Calculations on Rb2Zn5As4 [Cmcm] with DFT (r2SCAN) yield a density of 5.45 g/cm³, an energy above competing phases of 4 meV/atom and a cohesive energy of 2.29 eV/atom.
Calculations on SrPd2Ge2 [I4/mmm] with phonons alone in r²SCAN, at 300 K yield a mean free path of electrons at 300 K in r2SCAN of 4.2 nm.